crystal & case & functional & remark & unrelaxed trap level (0 → -1, initial-state geometry) above the valence band top of amorphous La2O3 [eV] & E_relax after vertical transition (0 → -1) [eV] & unrelaxed trap level (-1 → 0, initial-state geometry) above the valence band top of amorphous La2O3 [eV] & E_relax after vertical transition (-1 → 0) [eV] & 1D configuration coordinate offset ΔQ, charge states 0/-1 [amu^½ Å] \\
\hline
near-interface oxygen vacancy in a-La2O3/a-HfO2 & site in the amorphous La2O3 film, 1.2 Å off interface 1, bonds to 1 hafnium and 3 lanthanum & DFT-HSE06 & one site in one model; the glass itself may hold the carrier; this method missed its lab check & 4.93 & 0.60 & 3.58 & 0.75 & 4.6 \\